With GW (G0W0@r2SCAN), we obtain for MgPb4S2Se3 (R3m) a calculated Eg^dir of 1.936 eV.
Calculations on Mg₂CdS₂Te (Cmc2₁) ((001) in-plane biaxial strain of +4.5%) with DFT-PBEsol (remark: doubtful) yield a hole effective mass (harmonic mean over directions) of 1.153 m0.
With BLYP, we obtain for Hf2Ir2Co2ZnIn (P-4m2) a total magnetic moment per atom of 0.14 Bohr magnetons per atom.
Calculations on Hf₃MoS₅Te₃ (P3m1) with rev-vdW-DF2 yield a DOS within ~0.4 eV of EF of 0.424 states/eV per atom.
With PET-OMat-S (machine-learned potential), we obtain for VMnPt₄Al₂ (P4mm) an average volume per atom of 14.7 A^3/atom.
With DFT-PBEsol, we obtain for VRuGa (P6₃/mmc) an average volume per atom of 13.4 A^3/atom.
Calculations on HfPt₂ (I4/mmm) with r2SCAN+rVV10 yield a DOS within ~0.2 eV of EF of 0.508 states/eV per atom and a ⟨vF⟩ of 4.639 10⁵ m/s.
With DFT-HSE06, we obtain for ZrTi5AlP2 (Amm2) a calculated energy band gap of 0.00 eV.